Computed values

Q: What does r²SCAN ΔSCF give for an In atom (neighbours O at 2.03, 2.09, 2.20, 2.24 and 2.34 Å; nearest metal Zn at 2.88 Å; 2.65 Å from the defect) at interstitial H (charge +1; as a hydroxyl; nearest metals Zn at 2.5 Å, Zn at 2.6 Å, In at 2.7 Å, Zn at 2.9 Å and Zn at 3.0 Å) in amorphous InGaZnO4 (cooled at 3 K/ps) (remark: not checked against measurements; a learned potential made the glass; without the cell's charged background, about 0.2 eV higher per unit of positive charge)?
A: The core-electron binding energy shift ΔCEBE of In 3d from the In mean in the defect-free film is 0.62 eV.